Compound	Space group	System	Theory	Remark	Result
InRu<sub>4</sub>Hf<sub>5</sub>(101) surface	P4/mmm	9.4 Å thick film	r2SCAN	-	work function φ 3.7 eV
AgCuCo<sub>8</sub>W<sub>2</sub>Nb<sub>4</sub>	Fmmm	-	PBEsol	-	computed band gap 0.0 eV
AuLa<sub>2</sub>Sb<sub>4</sub>	P-4m2	Sn-for-Sb substitution (site 2 of 3), 25% Sn doping	HSE06	-	density of states N(E) averaged over approximately E<sub>F</sub> ± 0.4 eV 0.415 states/eV per atom
Ba3MoO6	R-3	W substituting for Mo (site 2 of 2), 1 in 4	PBEsol	-	computed maximum bandgap in the neighbourhood of the Fermi energy 2.540 eV; computed occupied-unoccupied gap 2.540 eV
ScInZnSe3	Cmcm	-	PET-OMat-S (machine-learned potential)	without LO-TO splitting	maximum zone-center phonon frequency (no LO-TO splitting) 251 cm^-1
rutile-type ZrO2	P42/mnm	neutral O interstitial, 24-atom cell, Zr-rich	r2SCAN	-	defect formation energy 6.8 eV
In<sub>3</sub>NiPd(10-10) surface	P-3m1	3.8 Å thick film	r2SCAN	-	surface energy 1.2 J/m2
PtTa	Pmma	-	r2SCAN	-	density of states N(E) averaged over approximately E<sub>F</sub> ± 0.2 eV 0.754 states/eV per atom; average v<sub>F</sub> 4.185 10⁵ m/s